Simulation summary

## orthorhombic strontium beryllium silicide SrBeSi₅ (Cmc2₁, no. 36)
r²SCAN results
G-modulus: 60 GPa
Young modulus: 144 GPa

## NbV2O6 (P1)
r²SCAN+U results
G-modulus: 73 GPa
Young modulus: 187 GPa

## tetragonal iron cobalt palladium arsenide FeCoPd₂As₂ (P4̄m2, no. 115)
r²SCAN results
G-modulus: 30 GPa
Young modulus: 84 GPa

## tetragonal titanium cobalt aluminum carbide Ti₅Co₂AlC₅ (P4/mmm, no. 123)
PBEsol results
G-modulus: 150 GPa
Young modulus: 371 GPa